According to LAK on r2SCAN geometries, an O atom (bonded to 3 Ga; 2.91 Å from the defect) at an O vacancy with one H 3.0 Å away (charge -1; as H on metal; the missing O was bonded to 2 Ga and 2 Zn; the metals nearest to the vacant site are Ga at 1.1 Å, Ga at 1.7 Å, Zn at 2.5 Å, Ga at 3.2 Å and Zn at 3.4 Å) in amorphous oxide of Ga and Zn in the atomic ratio 2:1 (remark: such values missed their lab check; a learned potential made the glass; metals trap two of the electrons; includes a lasting rearrangement of the glass) has a quadrupole coupling C_Q of ¹⁷O of 4.47 MHz.

At the r²SCAN level, an O atom (bonded to 2 Ga and 2 Zn; 3.26 Å from the defect) at interstitial H (charge -1; as a hydroxyl; nearest metals Ga at 2.4 Å, Ga at 2.6 Å, Zn at 2.6 Å, Zn at 2.8 Å and Zn at 3.0 Å) in amorphous Ga-Zn oxide (Ga:Zn = 1:2) (remark: such values missed their lab check; a learned potential made the glass; metals trap two of the electrons, and in HSE06 such forms are almost never as stable as charge +1; the sign means little, as η is near 1) shows a quadrupole coupling C_Q of ¹⁷O of -1.44 MHz and a field-gradient asymmetry η of 0.97.

According to HSE06 on r2SCAN geometries, an O atom (bonded to 3 Ga; 3.10 Å from the defect) at an O vacancy (charge +2; the missing O was bonded to 4 Ga; nearest metals Ga at 2.0 Å, Ga at 2.1 Å, Ga at 2.3 Å, Ga at 2.4 Å and Ga at 3.6 Å) in amorphous oxide of Ga and Zn in the atomic ratio 5:1 (remark: such values missed their lab check; a learned potential made the glass) has a quadrupole coupling C_Q of ¹⁷O of 5.21 MHz.

According to LAK on r2SCAN geometries, an O atom (bonded to 4 In; 2.97 Å from the defect) at interstitial H (charge -1; as H on metal; nearest metals In at 1.8 Å, In at 1.9 Å, Zn at 2.6 Å, In at 3.2 Å and Zn at 3.5 Å) in amorphous oxide of In and Zn in the atomic ratio 2:1 (remark: such values missed their lab check; a learned potential made the glass; usually not the lowest form at this charge) has a quadrupole coupling C_Q of ¹⁷O of 1.26 MHz.

At the HSE06 on r2SCAN geometries level, an O atom (bonded to 3 Ga; to 2 Ga without the defect; 3.53 Å from the defect) at an O vacancy with one H 2.5 Å away (charge +1; as H on metal; the missing O was bonded to 3 Ga; the metals nearest to the vacant site are Ga at 1.8 Å, Ga at 2.2 Å, Ga at 2.3 Å, Zn at 2.8 Å and Ga at 3.1 Å) in In-Ga-Zn oxide (amorphous, 1:4:1 metal atomic ratio) (remark: such values missed their lab check; a learned potential made the glass) shows a quadrupole coupling C_Q of ¹⁷O of -5.76 MHz.

At the r²SCAN level, an O atom (bonded to 1 Ga and 2 Zn; 2.78 Å from the defect) at interstitial H (charge -1; as H on metal; nearest metals Zn at 1.7 Å, Zn at 1.7 Å, Ga at 2.9 Å, Zn at 3.2 Å and Zn at 3.2 Å) in amorphous oxide of Ga and Zn in the atomic ratio 1:5 (remark: such values missed their lab check; a learned potential made the glass; usually not the lowest form at this charge) shows a quadrupole coupling C_Q of ¹⁷O of 3.58 MHz and a field-gradient asymmetry η of 0.87.

At the r2SCAN with semicore states level, an O atom (bonded to 3 Ga at 1.86 to 2.02 Å) in Ga<sub>2</sub>O<sub>3</sub> in the amorphous state (pristine structure from quench run 8) (remark: such values missed their lab check; a learned potential made the glass) shows a quadrupole coupling C_Q of ¹⁷O of 4.93 MHz.

At the r²SCAN level, an O atom (bonded to 1 In and 2 Ga; to 2 Ga without the defect; 2.55 Å from the defect) at interstitial H (charge -1; as H on metal; nearest metals Ga at 1.7 Å, Zn at 1.7 Å, Ga at 2.5 Å, In at 3.5 Å and In at 3.6 Å) in amorphous In-Ga-Zn oxide (In:Ga:Zn = 2:3:1) (remark: such values missed their lab check; a learned potential made the glass; usually not the lowest form at this charge; includes a lasting rearrangement of the glass) shows a quadrupole coupling C_Q of ¹⁷O of 6.31 MHz and a field-gradient asymmetry η of 0.50.